| Compound | Space group | Case | Theory | Distance between H and its closest neighboring atom at the core, charge 0 [Å] | Löwdin charge on H at the dislocation core in charge state 0 [e] | Local magnetic moment of H at the dislocation core, charge state 0 (Hirshfeld partitioning) [Bohr magnetons] | Distance of the lowest-energy site from the dislocation core centre, charge state 0 [Å] | Voronoi excess volume, before segregation, of its most favourable core site at charge 0 [%] |
|---|---|---|---|---|---|---|---|---|
| SiC (silicon carbide) | P63mc, #186 | H_i at the 90° C-core Shockley partial in the basal plane, 4H polytype, Burgers vector 1/3⟨1-100⟩, line along ⟨11-20⟩, glide plane (0001), core structure: glide set, with the double-period reconstruction, one defect per 12.3 Å of line | DFT-r2SCAN | 1.09 | 0.17 | 0.02 | 1.4 | -0.9 |